indium monosulfide (InS), freestanding sheet, +0.75% in-plane uniaxial strain perpendicular to the shortest lattice vector | PBE+SOC | electron effective mass 0.24 m₀
orthorhombic MgAgHBr₂ [Pmmm] | PBEsol | electron effective mass 0.32 m₀
rhombohedral Ta₂Li₁₆P₈O [R3̄] | PBEsol | electron effective mass 0.54 m₀
Li2TaNbO6 [C2] | PBE | electron effective mass 1.71 m₀
γ-silicon nitride [Fd3̄m] | r²SCAN+D3(BJ) | electron effective mass 0.38 m₀; vs measured: Si3N4 (amorphous): electron mass 0.5 m_e (film, approximate value)
Sb₂Se₂Te, freestanding sheet | PBE | electron effective mass 0.10 m₀
t-zirconia, +1% axial strain in the [001] direction | LAK | electron effective mass 0.88 m₀
rhombohedral Al₆GaN₇ [R3m], +3% isotropic strain within the (0001) plane | PBEsol | electron effective mass 0.38 m₀
trigonal GaCu₂YO₄ [P3̄m1] | PBEsol | electron effective mass 0.44 m₀
tetragonal silica (SiO₂) [I4/mmm], under 6 GPa pressure | PBEsol | electron effective mass 0.62 m₀; vs measured: SiO2 (amorphous): electron mass 0.5 m_e (film, tunnelling effective mass, thermally grown thin oxide, Fowler-Nordheim tunnelling)
Ge3Si3N8 [P-6] | mBJ | electron effective mass 0.38 m₀
orthorhombic Rb₅Cl₃Br₂ [Immm], +1% isotropic strain within the (001) plane | PBEsol | electron effective mass 0.40 m₀
monoclinic TiZr₂HfO₈ [Pm], +1% axial strain along [001] at fixed cross-section | PBEsol | electron effective mass 1.20 m₀
cubic BiNbK₂O₆ [Fm3̄m] | PBEsol | electron effective mass 0.25 m₀
orthorhombic dicesium trisulfide (Cs₂S₃) [Cmc2₁] | LDA | electron effective mass 0.60 m₀
PtPdS4, sheet, -3% biaxial strain in its plane | rev-vdW-DF2 | electron effective mass 0.50 m₀
rhombohedral PtCdSr₃O₆ [R3̄c] | PBE | electron effective mass 0.40 m₀
orthorhombic bismuth antimonate (BiSbO₄) [Cmmm] | PBEsol (remark: doubtful) | electron effective mass 0.37 m₀
orthorhombic Mo₂STe₃ [Imm2], biaxially strained by +1% in the (010) plane, cell otherwise fixed | optB88-vdW (remark: doubtful: the gap is so narrow that the bands may be inverted) | electron effective mass 0.66 m₀
monoclinic Cu₇AuO₄ [P2/m] | PBEsol | electron effective mass 1.76 m₀
monoclinic Mo₄SSeTe₆ [Pm], -1.5% axial strain in the [010] direction | rev-vdW-DF2 | electron effective mass 0.53 m₀
cesium silver antimony chloride double perovskite [Fm3̄m], +1% isotropic strain within the (110) plane | PBEsol (remark: doubtful) | electron effective mass 0.35 m₀
tetragonal lanthanum tantalate (LaTaO₄) [P4̄m2], with the lattice vectors of LuTaO₄ | r2SCAN | electron effective mass 0.76 m₀
InGaSe2, sheet | PBE | electron effective mass 0.16 m₀